DFT results

We ran MS-PBEl on the (110) facet of AgCuLaY (F-43m) (5.1 Å slab) (remark: doubtful: it includes the strain energy of another functional's geometry) and found that its surface energy is 0.85 J/m2.

When the (10-10) facet of Al3Ca3IrSi2 (P-62m) (5.9 Å slab) is calculated with rMS-RPBEl (remark: doubtful: it includes the strain energy of another functional's geometry), the surface energy is 1.09 J/m2.

When the (110) surface of LaNb2O6 (C2/m) (14.7 Å film) is calculated with HSE (remark: doubtful: it includes the strain energy of another functional's geometry), the surface energy is 0.51 J/m2.

When the (010) facet of Ga4ScZr (Imm2) (13.1 Å slab) is calculated with GGA-PBEsol, the surface energy is 1.72 J/m2.

When the (11-20) surface of Ti4SiC2S (P-6m2) (7.7 Å film) is calculated with DFT-LDA (remark: doubtful: it includes the strain energy of another functional's geometry), the surface energy is 2.69 J/m2.

When the (0001) facet of AgAl (P63/m) (9.4 Å slab) is calculated with DFT-LDA (remark: doubtful: it includes the strain energy of another functional's geometry), the surface energy is 0.91 J/m2.

We ran GGA-PBEsol on the (010) facet of Mg2N3Ta (C2/m) (13.9 Å slab) and found that its surface energy is 3.21 J/m2.

We ran GGA-PBEsol on the (11-20) facet of AgCu2Pt (R-3m) (5.4 Å slab) and found that its surface energy is 1.77 J/m2.

When the (010) facet of AgNi3SbSn2 (Cm) (6.2 Å slab) is calculated with r²SCAN, the surface energy is 0.97 J/m2.

Experiment gives TiO2 (anatase, I41/amd) a mean surface energy of 0.74 J/m² (anhydrous surface). We ran Buckingham (force field) on the (110) facet of anatase titanium dioxide (5.3 Å slab) and found that its surface energy is 2.16 J/m2.

We ran PET-OMat-S (machine-learned potential) on the (100) facet of Al3In2N5 (C2) (14.6 Å slab) and found that its surface energy is 2.42 J/m2.

We ran GGA-PBEsol on the (11-20) facet of AuInSb2 (P3m1) (8.6 Å slab) and found that its surface energy is 0.20 J/m2.